DFT results

- O6PtSeSr2 (No. 12): DFT-PBEsol average of the 6 shortest interatomic distances from the Se site 1.832 angstrom